At the SevenNet-l3i5 (machine-learned potential) level, NbN [Fm-3m] shows an E_f of -0.90 eV per atom. As measured, NbN (ε, hexagonal, P63/mmc) has a formation enthalpy of -236.6 kJ/mol.
At the BLYP level, full-Heusler VMn2Al (remark: doubtful) shows an E_f of -0.33 eV per atom.
At the DFT-r2SCAN level, TiNb3WC5 [R3m, no. 160] (remark: doubtful: it includes the strain energy of another functional's geometry) shows an E_f of -0.60 eV per atom.
According to DFT-PBE, MgMnB [P6222] has an E_f of -0.02 eV per atom.
According to DFT-PBE, TiSi2O6 [C222, no. 21] (ordered P2 structure with 33% unlike-atom pairs) has an E_f of -2.77 eV per atom.
According to DFT-PBE, ordered In1.5Ga0.5O3 [R3, no. 146] has an E_f of -1.60 eV per atom.
According to DFT-PBEsol, Pb3SiGe4 [P3m1, no. 156] has an E_f of 0.29 eV per atom.
At the DFT-PBEsol level, VCrN2 [P4/mmm, no. 123] (remark: doubtful) shows an E_f of -0.88 eV per atom.
According to revTPSS, Hf2TiNbN4 [Pmmm, no. 47] (remark: doubtful: it includes the strain energy of another functional's geometry) has an E_f of -1.65 eV per atom.
At the DFT (LDA) level, CoFe2Pt4Ni5 [Pmm2, no. 25] shows an E_f of -0.09 eV per atom.
According to DFT-PBE, LiAu2CuSe2 [P-6m2] has an E_f of -0.12 eV per atom.
According to PBE+D3(BJ), CaB2I8 [P-3m1] has an E_f of -0.58 eV per atom.
At the DFT-PBEsol level, SnTeO4 [Cmmm] shows an E_f of -1.31 eV per atom.
According to DFT-PBEsol, scandium tantalate [C2/m, no. 12] has an E_f of -3.27 eV per atom.
According to WC, TiWAl6 [C2/m, no. 12] (remark: doubtful: it includes the strain energy of another functional's geometry) has an E_f of -0.29 eV per atom.
According to optB88-vdW, Ti3MoSi8 [P2/m, no. 10] has an E_f of -0.29 eV per atom.
According to PET-OMat-S (machine-learned potential), bismuth selenide [R-3m, no. 166] has an E_f of 0.08 eV per atom. When Bi2Se3 (R-3m) is measured, the formation enthalpy is -33.45 kcal/mol (298 K, thermochemical measurement).
According to DFT-PBEsol, ordered LiTa0.5Nb0.5O3 [P4/m, no. 83] has an E_f of -2.64 eV per atom.
According to PBE+U, SrLa2Co2O7 [Cm, no. 8] has an E_f of -2.68 eV per atom.
At the DFT (LDA) level, PdAg5Sn2 [Pmm2, no. 25] (remark: doubtful: it includes the strain energy of another functional's geometry) shows an E_f of -0.07 eV per atom.
At the TPSS level, HfTaN2 [P-6m2, no. 187] (remark: doubtful: it includes the strain energy of another functional's geometry) shows an E_f of -1.45 eV per atom.
According to optB86b-vdW, HfMoCN [P3m1, no. 156] (remark: doubtful: it includes the strain energy of another functional's geometry) has an E_f of -0.59 eV per atom.
According to DFT (LDA), ordered PbS0.125Se0.5Te0.375 [P3m1, no. 156] (remark: doubtful: it includes the strain energy of another functional's geometry) has an E_f of -0.32 eV per atom.
According to DFT-PBEsol, YScIn2N4 [R-3m, no. 166] has an E_f of -0.90 eV per atom.